Computed values

We ran RPBE//r²SCAN+rVV10 on the etch step (*O)3SiF + H(g) → (*O)2SiHF + *O• (H• breaking the Si-O back bond, from the Si side) on α-cristobalite SiO2(101) with 4.9 F per nm² (1.63 nm² cell) (remark: not checked against measurements) and found that its reactant adsorption energy (negative if bound) is 0.08 eV.